crystal & symmetry & system & method & remark & result \\
\hline
near-interface Se–H complex (Se on the Si site) in SiO2/Si(001) & - & 3.7 Å deep in Si, measured from interface 1 & HISS & one site in one model; not checked against measurements & passivation reaction energy referenced to molecular H2 (EF at Si mid-gap, negative = exothermic) -0.46 eV \\
Pmc21 MgZnO2 doped with 1.3×10^21 cm^-3 Ge on Mg sites (6.25% substitution) & - & periodically doped ordered alloy, neutral impurities, r2SCAN cell parameters from before doping, excluding SOC & r2SCAN & not checked against measurements & v_doped/v_undoped (conduction band velocity, supercell folding corrected, at the filling level for one electron per dopant) 0.87; retained spectral weight (unfolded conduction band, at the level for 1 electron/dopant) 80 %; Ge-derived fraction of the conduction band (CB) at the nominal Fermi level for one electron per impurity 4.4 %; pre-doping CB weight on the replaced atom at EF for 1 e⁻ per dopant 0.6 % \\
(0001) β-Si3N4 bearing 6.0 Si-H bonds and 6.0 NH groups per nm² & - & etch step (*N)2(*NH)SiH + HF(g) → (*N)2(*NH)SiF + H2(g) (HF replacing H), in-plane cell area of 1.50 nm² & r²SCAN+rVV10 & - & slab HOMO energy vs. vacuum before the reaction step -5.15 eV; vacuum-referenced lowest unoccupied eigenvalue of the slab prior to the step -0.64 eV; change in the slab's outward dipole per simulation cell on going from the unreacted surface to the saddle point -0.19 e Å \\
clean InN(000-1)-2×2 with In adatoms & - & reaction C3H8(g) → CH(CH3)2* + H* (dissociative adsorption; CH(CH3)2 goes to the In adatom and H to the N rest atom) at an adatom and the nearest rest atom (bare In and bare N), 1.30 nm² cell & transition-state theory on RPBE//r²SCAN+rVV10 & r2SCAN+rVV10 missed its lab check on barriers; a spin crossing wasn't calculated & log rate (base 10, s⁻¹ per free site) with the gas at 1 Torr as the initial state, at 400 °C -2.9; log rate (base 10, s⁻¹ per free site) with the gas at 1 Torr as the initial state, at 550 °C -1.8; log rate (base 10, s⁻¹ per free site) with the gas at 1 Torr as the initial state, at 700 °C -1.0 \\
InAl3P4 & P-43m, #215 & O incorporated on the P sublattice, ordered alloy, elemental reference states for all atomic chemical potentials & HSE06 & not checked against measurements & energy of defect formation with the Fermi level at the gap centre -1.26 eV; lowest-formation-energy charge state at midgap 1 e; formation energy at the VBM for charge state +1 -2.46 eV; formation energy at the VBM for charge state -1 0.49 eV \\
NiAl & Pm-3m, #221 & fluorine-oxygen complex with each atom occupying its own nickel vacancy in an off-centre position, CsCl type structure, 108-site supercell, 2.35 Å apart, on lattice sites 2.86 Å apart, sharing no host neighbours, F beside 2 Al, O beside 4 Al and 1 Ni & PBEsol on rescaled r²SCAN geometries & not checked against measurements; may include binding to the vacancies beside the guests; the interaction reaches far, so further shells and periodic images may matter & binding energy of the complex (positive if association is favoured) 0.856 eV \\
a Si vacancy near the interface of SiO2 on 4H-SiC(1-100) & - & 1.9 Å into the 4H-SiC from interface 1, at a site bonded to 4 C & HSE06 & one site in one model; this method missed its lab check & isotropic hyperfine constant a_iso for C-13 on the atom carrying the most spin, charge state -2 65.6 MHz \\
NiO(100) at zero adsorbate coverage & - & etch step CH2F2(g) → CH2F (on 1 Ni and 1 O) + F (on 1 Ni) (CH2F2 breaking its C-F bond), cell area 1.38 nm² & r²SCAN+rVV10 & no Hubbard U & F-C separation at the saddle point (bond broken in the reaction) 2.06 Å; lower bound on the barrier's imaginary frequency along the reaction coordinate at the transition state 515 cm-1 \\
bare Ge(100), with buckled dimers (p(2×2)) & - & adsorbed product of the step Zr(NMe2)4 → Zr(NMe2)3* + NMe2*, coverage 0.78 per nm² & r²SCAN on r²SCAN+rVV10 geometries & the product may have lower forms & E_vac(with adsorbate) − E_vac(without adsorbate) -1.28 eV \\
the aqueous cleavage of the Ge-O bond of Ge(OH)3-OGe(OH)3 (a cluster model of GeO2) by water & - & 6 further explicit waters, in pure water, associative path & LC-ωPBE-D3(BJ)/SMD//B3LYP-D4 & this method missed its lab check; in ωB97M-V/SMD it lies below a neighboring minimum, so is no barrier from that side & TS2 free energy referenced to the free reactants (H-transfer step, T = 25 °C) 27.4 kJ mol⁻¹; Gibbs free energy of TS3 (H transfer) relative to the separated reactants at 25 °C 31.3 kJ mol⁻¹ \\
La:Hf0.5Zr0.5O2, monoclinic P21/c, with La on 6.25% of cation sites, compensating V_O on 1.56% and uncompensated V_O on 1.56% of O sites & - & σ = 0, single SQS configuration, Hf15Zr15La2O62 & LDA & not checked against measurements & relative energy (polar Pca2_1 phase = 0) -14.3 meV per formula unit \\
amorphous Ga-Zn oxide (Ga:Zn = 1:1) & - & Zn atom (bonded to 4 O; 2.69 Å from the defect) at interstitial H (charge -1; as H on metal; nearest metals Ga at 1.6 Å, Zn at 1.7 Å, Zn at 2.7 Å, Ga at 2.7 Å and Ga at 3.2 Å) & r2SCAN & not checked against measurements; a learned potential made the glass; usually not the lowest form at this charge; includes a lasting rearrangement of the glass; without the cell's charged background, about 0.2 eV higher per unit of positive charge; with the core hole its sign may differ & initial-state Zn 1s core-level binding energy shift relative to the Zn average in the defect-free film 0.03 eV; change in the atom's initial-state Zn 1s binding energy on introducing the defect 0.00 eV \\
unpassivated silicon (100) in the p(2×2) tilted-dimer structure & - & I atom (bonded to Ti, and to Si of the surface; one of 3 alike) of intact adsorbed TiI4, coverage 0.85 × 10¹⁴ cm⁻² & r²SCAN on r²SCAN+rVV10 geometries & at best metastable, as a reacted form is lower & ground-state Bader charge of I -0.46 e; CLS_max − CLS_min for I 3d5/2 over like atoms (initial state) 0.40 eV \\
Nb & - & interstitial He, in the lowest-energy configuration along its migration path & RPBE & the same calculation in PBEsol missed its lab check & Ω_rel 7.3 Å3 \\
α-cristobalite SiO2(101) with a single-silanol density of 4.9 nm⁻² & - & band of the Hf-N stretch of N bonded to two C and Hf (mixed with the rock of CH3 bonded to C; one mode per cell) at the reacting site before the step O-Hf(NEtMe)(OH)2* + H2O → O-Hf(OH)3* + HNEtMe (earlier: Hf(NEtMe)4 binds at O-H and loses NEtMe as HNEtMe, then H2O replaces the grafted group's NEtMe with OH, releasing HNEtMe (twice)), simulation cell of 1.6 nm² & r²SCAN+rVV10 & not checked against measurements; less sure, as it couples to atoms that were held & IR band intensity per simulation cell (electric field along the surface normal) 12 km/mol \\
RuAl(110)-supported Al_4 cluster (bare support) & - & energetically preferred 3D or upright adsorption geometry & PBEsol & - & shortest Al-Al distance in the cluster 2.56 Å; shortest distance to a surface Ru atom 2.39 Å; Σq_Bader over the cluster atoms 2.56 e; sum of the Hirshfeld spin moments of the cluster atoms 0.0 μB; energy to detach the cluster from the support with its shape held frozen (positive if bound) 10.38 eV \\